First-principles data

At the LDA level, the (111) surface plane of fluorite-type NiSi2 (15.6 Å slab) shows a surface energy of 1.3 J/m². According to SevenNet-0+D3(BJ) (machine-learned potential), Cd-site Zn (site 2 of 5) in Cd5MgSe5Te (Cm, #8) (1/15 substitution) has a substitution energy of -0.1 eV. According to PBE0@PBE, ClGaTe (Pnnm, #58) has a theoretical band gap of 3.6 eV. According to r²SCAN, the (010) surface plane of O4SnTi (Cmmm, #65) (13.4 Å slab) (remark: doubtful: it includes the strain energy of another functional's geometry) has a surface energy of 1.0 J/m². According to r2SCAN+D3(BJ)-ATM, O-site N in O2Th (I4/mmm, #139) (-2% (001) epitaxial strain, dopant fraction 1/16) has a substitution energy of 6.0 eV. According to PBE, Ti-site Sb in ordered Zr0.5Ti0.5O2 (I-4m2, #119) (1/5 substitution) has a substitution energy of 5.9 eV. According to PBE+D3(BJ), Zr-site Ti in Br3Zr (P63/mcm, #193) (doped with 25% titanium) has a lattice constant a of 6.680 Å, a lattice constant c of 6.137 Å, a mean distance from the doped site to its 6 nearest neighbours of 2.618 Å and a change in volume per atom of -1.346 %. According to r²SCAN, N-site C (site 1 of 4) in Hf5N6Zr (P2/m, #10) (doped with 16.7% carbon) has a lattice constant a of 5.582 Å, a lattice constant b of 3.211 Å, a lattice constant c of 7.862 Å, a mean distance from the doped site to its 6 nearest neighbours of 2.258 Å and a change in volume per atom of 1.387 %. According to r²SCAN, MgCdO2 (P4/mmm) has a density of 6.020 g/cm³, a mean distance to the nearest neighbour of 2.266 Å, a mean distance from Mg to its 6 nearest neighbours of 2.266 Å and a mean distance from Cd to its 6 nearest neighbours of 2.266 Å. At the PBE level, CN2Nb2W (Amm2, #38) shows a volume of 11 Å³ per atom. According to rev-vdW-DF2, Al-site Ga (site 1 of 2) in ordered Sc0.5Al0.5N (P-3m1, #164) (1/12 substitution) (remark: doubtful: it includes the strain energy of another functional's geometry) has a substitution energy of 2.5 eV. At the MACE-MPA-0 (machine-learned potential) level, a neutral vacancy on the O sublattice in CHf2O (R-3m, #166) (28-atom supercell, referenced to the pure elements) shows a defect formation energy of 5.0 eV.